We ran r²SCAN ΔSCF on r²SCAN+rVV10 geometries on a surface Ga atom (bonded to 4 O, and to N of the adsorbate; 1.0 Å below the adsorbate-free surface's top heavy atom) beside intact adsorbed SiH3(NMe2) on OH-terminated amorphous InGaZnO4 (6.9 OH nm⁻²) (θ = 0.86 nm⁻²) (remark: its lab check passed, but had no case like this; one small patch, and a learned potential made the glass; the surface is metastable, as it has a lower form; partly dissociated, with a bond stretched by over 18%) and found that its Ga 2p3/2 binding energy shift relative to the substrate peak is 0.20 eV, its initial-state Ga 2p3/2 chemical shift referenced to the substrate signal is -0.09 eV and its final-state contribution to the Ga 2p3/2 core-level shift relative to the substrate peak is 0.29 eV.